DFT results

We ran ωB97M-V//r2SCAN+rVV10 on TiI4 adsorbed on α-cristobalite SiO2(101) with 4.9 single silanols per nm² (coverage 0.61 per nm², intact) (remark: the same calculation in r2SCAN+rVV10 missed its lab check) and found that its binding energy to the surface (negative if bound) is -0.82 eV.